Calculated properties

| Compound | Space group | Case | Theory | Remark | Computed band gap [eV] |
|---|---|---|---|---|---|
| MgHgGe2As4 | I-4, tetragonal | uniaxial [001] strain of +2.4% | r2SCANh | - | 0.81 |
| AuCuSb2 | Amm2, orthorhombic | - | HSE06 | - | 0.00 |
| Rb2InBiI6 | R3, rhombohedral | under 1 GPa pressure | mBJ | - | 0.94 |
| KScSe2 | R-3m, rhombohedral | keeping the KScS2 lattice | HISS | - | 2.39 |
| Mo2Al | P6_3/mmc, hexagonal | - | PBEsol | - | 0.00 |
| LiCd2AlSe4 | I-4 | at 8 GPa | r²SCAN | - | 2.64 |
| Si2SeO3 | C2, monoclinic | - | HSE06 | - | 5.16 |
| MgSbO2F | P21/m | -2% uniaxial strain along [001] | r2SCANh | - | 4.38 |
| Ge3Si2C | P3m1, trigonal | ε_biax = -1% in the (10-10) plane | SG4 | - | 0.00 |
| Mg5ZnO6 | R32, rhombohedral | +1% biaxial strain in (0001), no Poisson relaxation | LDA | - | 2.65 |
| BiSbSeTe2 | R-3m, rhombohedral | - | HISS+SOC | doubtful: the gap is so narrow that the bands may be crossed or inverted | 0.10 |
| TaAsO5 | P4/nmm, tetragonal | keeping the TaPO5 lattice | r²SCAN | - | 4.66 |